Calculated properties

When a BaMgAu(100) slab (P4/nmm) (slab thickness = 13.4 Å) is calculated with r2SCAN+SOC (remark: doubtful), the density of states within about 0.2 eV of the Fermi level is 0.753 states/eV per atom.
When the (110) surface of YNpSb2 (P4/mmm) (6.1 Å film) is calculated with DFT-r2SCAN, the density of states within about 0.2 eV of the Fermi level is 0.120 states/eV per atom, the spin polarisation near the Fermi level is 82.50 % and the largest spin moment on one atom is 3.945 μB.
When a ScAlGe(100) slab (Cmcm) (slab thickness = 9.8 Å) is calculated with r2SCAN+rVV10, the density of states within about 0.2 eV of the Fermi level is 0.459 states/eV per atom.
When a (100)-cut slab of BaAg₂GaGe (thickness t ≈ 9 Å (ordered-cell indices)) is calculated with DFT-PBEsol, the density of states within about 0.2 eV of the Fermi level is 0.607 states/eV per atom.
When Zr₃CoNi₂Al₃ (P6̄2m) is calculated with HSE12, the density of states within about 0.2 eV of the Fermi level is 0.411 states/eV per atom.
We ran DFT (LDA) on a SrMgZn(112̄0) slab (P6̄m2) (slab thickness = 12.0 Å) (remark: doubtful) and found that its density of states within about 0.2 eV of the Fermi level is 0.736 states/eV per atom.
We ran HSEsol on a SnCoGe(110) slab (F4̄3m) (slab thickness = 6.2 Å) and found that its density of states within about 0.2 eV of the Fermi level is 0.416 states/eV per atom.
When a KNi₂Sb₂P₂(100) slab (Immm) (slab thickness = 15.7 Å) is calculated with DFT-PBEsol, the density of states within about 0.2 eV of the Fermi level is 0.466 states/eV per atom.